Within RPBE//r²SCAN+rVV10, the etch step H(g) → H (on the site's neighbour Si), with the surface's Si-Si parted (the first reaction of H• near the Si-Si back bond of (*Si)2(*SiH)SiH; biaxially strained by +2%) on H-terminated Si(100)-(2×1) (one H per dimer atom) (simulation cell of 1.23 nm²) (remark: not checked against measurements) is found to have a reaction energy (from the separated reactants to the product) of -0.90 eV.
the reaction Ni(CH2CHCH2)(Cp)* + H* → Ni(Cp)* + CH3CHCH2* on Al-terminated NiAl(100) was studied in RPBE//rev-vdW-DF2 (remark: this method puts whole depositions too far uphill), where its reaction energy (each species adsorbed separately) equals -1.55 eV.
Within r²SCAN+rVV10//rev-vdW-DF2, the reaction Al(CH3CH(CH2)CH3)3Cl* + ZrCpCl2* → Al(CH3CH(CH2)CH3)2Cl* + Zr(CH3CH(CH2)CH3)CpCl2* on Al-terminated D023-ZrAl3(110) (remark: this method puts whole depositions too far uphill) is found to have a reaction energy (each species adsorbed separately) of 0.18 eV.
Within r²SCAN+rVV10//rev-vdW-DF2, the reaction AlH3F* → AlH3* + F* on Al/Ru-terminated RuAl(110) (remark: this method puts whole depositions too far uphill; the slab's lower magnetic state isn't used) is found to have a reaction energy (each species adsorbed separately) of 0.55 eV.
Within RPBE//rev-vdW-DF2, the reaction SiFI2* → SiI2* + F* on Co/Si-terminated CoSi2(110) (remark: not checked against measurements; an adsorbate has partly split) is found to have a reaction energy (each species adsorbed separately) of 0.27 eV.
The reaction Si-O + H2S → Si-SH + H-O of one molecule with one Si-O bond in amorphous SiO2 network averaging 1/6 OH group per Si atom (model stoichiometry Si36O75H6) (one site chosen for a low-lying TS, d(Si–O) = 1.63 Å, ∠Si–O–Si = 136°, 4 O on the attacked Si, 2 Si on the leaving O) was studied in rev-vdW-DF2 on r²SCAN+rVV10 geometries (remark: the same calculation in r2SCAN+rVV10 missed its lab check on reaction energies; the glass is a bond-switching model), where its reaction energy (from the free gas and the empty glass, negative if favourable) equals 0.49 eV.
Within rev-vdW-DF2//r²SCAN+rVV10, the reaction O-H* + O-Ti(OiPr)3* → (O)2Ti(OiPr)2* + iPrOH (later ligand exchange; following O-H* + Ti(OiPr)4 → O-Ti(OiPr)3* + iPrOH; the grafted Ti is bonded to two O of the surface) on hydroxylated m-HfO2(-111) (2.3 terminal OH nm⁻², 2.3 bridging OH nm⁻²) (A = 1.31 nm² per surface cell) (remark: not checked against measurements) is found to have a reaction energy (to the separated products) of 2.69 eV, a reaction energy (to the separated products, at the best site found) of 2.25 eV, a reaction energy (to the adsorbed products, before desorption) of 1.42 eV and a desorption energy of the gaseous product of 1.27 eV.
The ligand transfer F* + Hhfac → hfac* + HF, which hands hfac to the added Ga atom (originally bonded to 6 F) on GaF3(01-12) with one added GaF3 unit (surface area of 2.01 nm² per cell) was studied in rev-vdW-DF2//r²SCAN+rVV10 (remark: not checked against measurements; a surface atom is also pulled from its site), where its reaction energy (from the most strongly bound state found to the separated products) equals 1.23 eV.
Within r²SCAN+rVV10//rev-vdW-DF2, SiH3CH3* → CH3* + SiH3* on the Ni/Si-terminated NiSi(111) surface with 0.6 iPr-dad nm⁻² preadsorbed (1.54 nm² cell, iPr-dad: 1,4-diisopropyl-1,4-diazabutadiene) (remark: not checked against measurements; an adsorbed state may be short-lived) is found to have a reaction energy (each species adsorbed separately) of -1.41 eV.
The reaction Br* + H* → HBr(g) (recombinative desorption) at facing atoms of two dimer rows (Ge-Br and Sn-H) on otherwise hydrogen-terminated Ge(001) 2x1 surface (A = 2.56 nm² per surface cell) was studied in HSE06-D3(BJ)//r²SCAN+rVV10 (remark: not checked against measurements; a state with two lone dangling bonds may have a lower, spin-polarized form), where its reaction energy (to the separated products) equals 2.34 eV.
Within optB88-vdW//rev-vdW-DF2, the reaction Ir(C2H4)(Cp)* → Ir(C2H4)* + (Cp)* on Ir(100) (remark: this method puts whole depositions too far uphill; an adsorbate's ring lies on the surface, and has nearly left its metal) is found to have a reaction energy (each species adsorbed separately) of -0.72 eV.
The reaction Si-H + HCl → Si-Cl + H2 of one molecule with one Si-H bond in Si46N32C26H28 model of a-SiCN:H at 21 at% H (for one representative 1.5 Å bond, attacked Si with Si–H 1.50 Å and Si–C 1.78, 1.82 and 1.97 Å, leaving H bonded to 1 Si) was studied in r²SCAN+rVV10 (remark: this method missed its lab check on reaction energies; the glass is a bond-switching model; this glass's gap and easiest reactions may be those of defects), where its reaction energy (from the free gas and the empty glass, with the by-product removed to the gas, negative if favourable) equals -1.02 eV.
The reaction Si-O + CH3OH → Si-OCH3 + H-O of one molecule with one Si-O bond in porous low-k organosilicate glass (SiCOH) with two methyl groups per three Si atoms (simulated as Si27C18O45H54) (representative scissile bond of 1.62 Å, attacked Si center bearing 3 O and 1 C, departing O 2-fold coordinated by Si with a bond angle of 150°) was studied in r²SCAN+rVV10 (remark: this method missed its lab check on reaction energies; the glass is a bond-switching model), where its reaction energy (from the free gas and the empty glass, negative if favourable) equals 0.10 eV.
Rh(acac)3* → Rh(CH3C(O)CHC(CH2)O)(acac)2* + H* on Rh(100) (acac: acetylacetonate) was studied in optB88-vdW//rev-vdW-DF2 (remark: this method puts whole depositions too far uphill), where its reaction energy (each species adsorbed separately) equals -1.81 eV.
Within r²SCAN+rVV10, the etch step ClF3(g) → ClF2 (on 3 La) + F (on 3 La), with the surface's La-O, La-O, La-O and O-O formed, and La-O parted (ClF3 breaking its Cl-F bond) on hexagonal La2O3(0001) surface, bare (simulation cell of 1.20 nm²) (remark: not checked against measurements; other bonds change too) is found to have a reaction energy (from the separated reactants to the product) of -4.51 eV.
The reaction Ge-Ge + HF → Ge-F + H-Ge of one molecule with one Ge-Ge bond in a-GeSe (one 2.59 Å bond screened for low saddle-point energy, nearest neighbours 2 Se plus 1 Ge for the attacked Ge and 3 Se plus 1 Ge for the leaving Ge, whose remaining bonds lie 107°, 116° and 122° from this one) was studied in PBE0-D3(BJ) on r²SCAN+rVV10 geometries (remark: the same calculation in r2SCAN+rVV10 missed its lab check on reaction energies; a learned potential made the glass), where its reaction energy (from the free gas and the empty glass, negative if favourable) equals -0.06 eV.